DFT results

Crystal	Case	Theory	Se–O(oxo) bond distance [Å]	Se–OH bond length [Å]
aqueous [SeO₃(OH)]⁻ ion	tetrahedral coordination, spin singlet	B3LYP-D4/C-PCM with no outer waters	1.637	1.790